Task: estimate the optB88-vdW//rev-vdW-DF2 result for the reaction Co(iPr-dad)2(g) + 4 SiH3Cl(g) → CoSi2(s) + 8/3 CH3CCH(g) + 2 SiCl2(g) + 2 CH3CN(g) + C2H4(g) + 2 HCN(g) + 32/3 H2(g) (iPr-dad: 1,4-diisopropyl-1,4-diazabutadiene) (remark: this method missed its lab check, putting depositions too far uphill).
Answer: reaction energy from total electronic energies 13.37 eV, reaction free energy ΔG(T = 200 °C, pi = 1 bar for each gas) 0.86 eV, reaction free energy ΔG(T = 300 °C, pi = 1 bar for each gas) -1.34 eV and reaction free energy ΔG(T = 400 °C, pi = 1 bar for each gas) -3.55 eV

Task: estimate the CCSD(T)//ωB97X-D3(BJ) result for the gas-phase dissociative electron attachment e⁻ + SiMeEt → SiEt + CH3⁻ (remark: not checked against measurements).
Answer: 0 K thermochemical threshold energy 3.09 eV

Task: estimate the HSE06 on r2SCAN geometries result for a Zn atom (bonded to 4 O at 1.91 to 2.11 Å) in amorphous InGaZnO4 (cooled at 270 K/ps) (defect-free, quenched sample 4) (remark: such values missed their lab check; a learned potential made the glass).
Answer: C_Q(⁶⁷Zn) -26.8 MHz

Task: estimate the LAK + Boltzmann transport with a constant mean free path result for monoclinic La3Ge3Cl2 (C2/m) (relaxed using the r2SCAN functional, b the shortest axis and a the longest) (remark: not checked against measurements; without dispersion, so weakly bound layers or chains may lie too far apart).
Answer: transverse orbital magnetoresistance Δρ/ρ at Bλ = 100 T nm (averaged over three axes) 2.6 %, transverse orbital magnetoresistance Δρ/ρ at Bλ = 1000 T nm (averaged over three axes) 56 %, orbital Δρ∥/ρ0 averaged over three axes at Bℓ = 100 T·nm 1.5 % and orbital Δρ∥/ρ0 averaged over three axes at Bℓ = 1000 T·nm 20 %